Compound & Symmetry & Theory & Remark & Mean electron effective mass [m_e] \\
\hline
AlPSSe$_{3}$ & P1 & PBEsol & - & 0.58 \\
C$_{10}$H$_{10}$Cl$_{2}$HgN$_{6}$O$_{2}$ & P$\bar{1}$ & LDA & doubtful & 5.21 \\